Q: What does PBEsol + Boltzmann transport with a constant mean free path give for Zr5AlSn3 [P63/mcm] (r2SCAN structure) (remark: the same calculation in r2SCAN missed its lab check; so anisotropic that a polycrystal's value can lie far from the mean)?
A: The ordinary weak-field Hall coefficient at 295 K (negative if electron-like) (field along a) is -0.739 ×10⁻¹⁰ m³/C, the ordinary weak-field Hall coefficient at 295 K (negative if electron-like) (field along c) is 10.5 ×10⁻¹⁰ m³/C and the ordinary weak-field Hall coefficient at 295 K (negative if electron-like) (averaged over directions) is 3.02 ×10⁻¹⁰ m³/C.

Task: estimate the LAK + Boltzmann transport with a constant mean free path result for Ga$_{2}$Sr [P6/mmm] (r2SCAN structure) (remark: the same calculation in r2SCAN missed its lab check; the mean Hall coefficient's sign depends on the scattering that is assumed; so anisotropic that a polycrystal's value can lie far from the mean).
Answer: ordinary weak-field Hall coefficient at 295 K (negative if electron-like) (field along a) -4.87 ×10⁻¹⁰ m³/C, ordinary weak-field Hall coefficient at 295 K (negative if electron-like) (field along c) 10.4 ×10⁻¹⁰ m³/C and ordinary weak-field Hall coefficient at 295 K (negative if electron-like) (averaged over directions) 0.213 ×10⁻¹⁰ m³/C

Task: estimate the r2SCAN + spin-orbit coupling + Boltzmann transport with a constant mean free path result for CrSi2-type HfSn$_{2}$ (r2SCAN structure) (remark: the same calculation in r2SCAN missed its lab check; the mean Hall coefficient's sign depends on the scattering that is assumed).
Answer: ordinary weak-field Hall coefficient at 295 K (negative if electron-like) (field along a) 1.00 ×10⁻¹⁰ m³/C, ordinary weak-field Hall coefficient at 295 K (negative if electron-like) (field along c) 0.967 ×10⁻¹⁰ m³/C and ordinary weak-field Hall coefficient at 295 K (negative if electron-like) (averaged over directions) 0.991 ×10⁻¹⁰ m³/C

Q: What does HSE06 + Boltzmann transport with a constant mean free path give for Au$_{7}$Rb$_{3}$ [Cmmm] (r2SCAN structure, axes a < c < b) (remark: the same calculation in r2SCAN missed its lab check; a component's sign depends on the scattering that is assumed; so anisotropic that a polycrystal's value can lie far from the mean)?
A: The ordinary weak-field Hall coefficient at 295 K (negative if electron-like) (field along a) is 4.15 ×10⁻¹⁰ m³/C, the ordinary weak-field Hall coefficient at 295 K (negative if electron-like) (field along b) is -3.00 ×10⁻¹⁰ m³/C, the ordinary weak-field Hall coefficient at 295 K (negative if electron-like) (field along c) is 2.57 ×10⁻¹⁰ m³/C and the ordinary weak-field Hall coefficient at 295 K (negative if electron-like) (averaged over directions) is 1.24 ×10⁻¹⁰ m³/C.

Task: estimate the LAK + Boltzmann transport with a constant mean free path result for CHf$_{2}$Pb MAX phase (r2SCAN structure) (remark: the same calculation in r2SCAN missed its lab check; so anisotropic that a polycrystal's value can lie far from the mean).
Answer: ordinary weak-field Hall coefficient at 295 K (negative if electron-like) (field along a) -1.20 ×10⁻¹⁰ m³/C, ordinary weak-field Hall coefficient at 295 K (negative if electron-like) (field along c) -1.21 ×10⁻¹⁰ m³/C and ordinary weak-field Hall coefficient at 295 K (negative if electron-like) (averaged over directions) -1.20 ×10⁻¹⁰ m³/C

Q: What does r2SCAN + spin-orbit coupling + Boltzmann transport with a constant mean free path give for CsCl-type LaIn [Pm-3m] (r2SCAN structure) (remark: the same calculation in r2SCAN missed its lab check; the lattice has imaginary phonons at 295 K in one or more functionals; the mean Hall coefficient's sign depends on the scattering that is assumed)?
A: The ordinary weak-field Hall coefficient at 295 K (negative if electron-like) is 4.55 ×10⁻¹⁰ m³/C.

Q: What does r2SCAN + spin-orbit coupling + Boltzmann transport with a constant relaxation time give for CaAuIn [Pnma] (r2SCAN structure, axes b < a < c) (remark: the same calculation in r2SCAN missed its lab check on Hall coefficients for a constant mean free path)?
A: The ordinary weak-field Hall coefficient at 295 K (negative if electron-like) (field along a) is 2.79 ×10⁻¹⁰ m³/C, the ordinary weak-field Hall coefficient at 295 K (negative if electron-like) (field along b) is -9.20 ×10⁻¹⁰ m³/C, the ordinary weak-field Hall coefficient at 295 K (negative if electron-like) (field along c) is -5.01 ×10⁻¹⁰ m³/C and the ordinary weak-field Hall coefficient at 295 K (negative if electron-like) (averaged over directions) is -3.81 ×10⁻¹⁰ m³/C.

Task: estimate the LAK + Boltzmann transport with a constant mean free path result for Ge$_{2}$LaNi$_{2}$ [I4/mmm] (r2SCAN structure) (remark: the same calculation in r2SCAN missed its lab check).
Answer: ordinary weak-field Hall coefficient at 295 K (negative if electron-like) (field along a) 2.23 ×10⁻¹⁰ m³/C, ordinary weak-field Hall coefficient at 295 K (negative if electron-like) (field along c) -0.217 ×10⁻¹⁰ m³/C and ordinary weak-field Hall coefficient at 295 K (negative if electron-like) (averaged over directions) 1.41 ×10⁻¹⁰ m³/C

Q: What does r2SCAN + Boltzmann transport with a constant mean free path give for YPtAs [P63/mmc] (r2SCAN structure) (remark: this method missed its lab check; the bands' parts of the mean Hall coefficient nearly cancel, so unequal scattering could change even its sign; so anisotropic that a polycrystal's value can lie far from the mean)?
A: The ordinary weak-field Hall coefficient at 295 K (negative if electron-like) (field along a) is -7.82 ×10⁻¹⁰ m³/C, the ordinary weak-field Hall coefficient at 295 K (negative if electron-like) (field along c) is 23.7 ×10⁻¹⁰ m³/C and the ordinary weak-field Hall coefficient at 295 K (negative if electron-like) (averaged over directions) is 2.69 ×10⁻¹⁰ m³/C.

Q: What does PBEsol + Boltzmann transport with a constant relaxation time give for Mg3Co2Ga7 [C2/c] (r2SCAN structure, axes a < c < b) (remark: the same calculation in r2SCAN missed its lab check on Hall coefficients for a constant mean free path; so anisotropic that a polycrystal's value can lie far from the mean)?
A: The ordinary weak-field Hall coefficient at 295 K (negative if electron-like) (averaged over directions) is 1.15 ×10⁻¹⁰ m³/C.

Q: What does r2SCAN + Boltzmann transport with a constant relaxation time give for SrNbO3 [Pnma] (r2SCAN structure, axes a < c < b) (remark: this method missed its lab check on Hall coefficients for a constant mean free path)?
A: The ordinary weak-field Hall coefficient at 295 K (negative if electron-like) (field along a) is -3.03 ×10⁻¹⁰ m³/C, the ordinary weak-field Hall coefficient at 295 K (negative if electron-like) (field along b) is -2.93 ×10⁻¹⁰ m³/C, the ordinary weak-field Hall coefficient at 295 K (negative if electron-like) (field along c) is -3.00 ×10⁻¹⁰ m³/C and the ordinary weak-field Hall coefficient at 295 K (negative if electron-like) (averaged over directions) is -2.99 ×10⁻¹⁰ m³/C.

Q: What does HSE06 + Boltzmann transport with a constant relaxation time give for Be$_{12}$Mo [I4/mmm] (r2SCAN structure) (remark: the same calculation in r2SCAN missed its lab check on Hall coefficients for a constant mean free path; the mean Hall coefficient's sign depends on the scattering that is assumed)?
A: The ordinary weak-field Hall coefficient at 295 K (negative if electron-like) (field along a) is 4.13 ×10⁻¹⁰ m³/C, the ordinary weak-field Hall coefficient at 295 K (negative if electron-like) (field along c) is 10.4 ×10⁻¹⁰ m³/C and the ordinary weak-field Hall coefficient at 295 K (negative if electron-like) (averaged over directions) is 6.23 ×10⁻¹⁰ m³/C.